First-principles data

compound, space group, theory, spectral reflectance R(λ) at 450 nm [%], spectral reflectance R(λ) at 550 nm [%], spectral reflectance R(λ) at 633 nm [%], spectral reflectance R(λ) at 650 nm [%]
GaAg₂Mg, No. 225, r²SCAN, 66, 61, 55, 53
Ga₂Ag₉Sr₃, No. 71, r²SCAN, 70, 73, 74, 74
Nb6InAl, Pm-3, r²SCAN, 58, 56, 60, 60
Pt₉Zr₂Hf, No. 123, r²SCAN, 59, 54, 60, 61
Mg5ZnSn, P4/mmm, r²SCAN, 76, 73, 70, 70
NiCaGe, No. 12, r²SCAN, 39, 45, 53, 55
HfNbMn2, P4/mmm, r²SCAN, 63, 65, 62, 61
LaAtBr, No. 63, r2SCAN+rVV10, 13, 13, 18, 18
Ti4IrAg, P4/mmm, r²SCAN, 59, 59, 56, 58
ZnPd₆La₂, No. 164, r²SCAN, 51, 50, 50, 50
Mo₃Nb₄Ti₂, No. 164, r²SCAN, 58, 59, 59, 59
WNi5Zn4, P4/mmm, r²SCAN, 46, 59, 61, 62